Simulation summary

CH3CH2CH2CH(ads) on Al-terminated CuAl2(001), θ phase | r²SCAN+rVV10//rev-vdW-DF2 (remark: the same calculation in rev-vdW-DF2 missed its lab check) | formation energy (reference species: CH4(g), H2(g)): 2.31 eV
Ti(cyclo[CCHCHCHCH])Cp adsorbed on Al-terminated Al3Ti(110) | optB88-vdW//rev-vdW-DF2 (remark: the same calculation in rev-vdW-DF2 missed its lab check) | formation energy referenced to solid Ti and gas-phase CH4 and H2: 9.32 eV
O_i in a-In2O3, at a site where it rests at charge 0 as a peroxide ion, with O bonded to In at 2.12 Å, In at 2.20 Å, and O bonded to In at 2.17 Å, In at 2.21 Å, Fermi level at the conduction band minimum, against ½O2 | DD-PBE0 (remark: a learned potential made the glass; not checked against measurements, and a related check on crystals missed; a single hole may be bound too weakly; one site in one model) | formation energy of the defect in the -1 charge state: 0.87 eV
interstitial molecular O2 in amorphous gallium zinc oxide (Ga:Zn = 2:1), at a site beside a void where it rests at charge 0 as a triplet O2 molecule, with O bonded to Zn at 2.44 Å, and O bonded to no metal, Fermi level at the conduction band minimum, against O2 gas | DD-PBE0 (remark: a learned potential made the glass; not checked against measurements, and a related check on crystals missed; without dispersion; one site in one model) | formation energy of the defect in the 0 charge state: 0.68 eV | formation energy of the defect in the -1 charge state: -0.77 eV | formation energy of the defect in the -2 charge state: -2.05 eV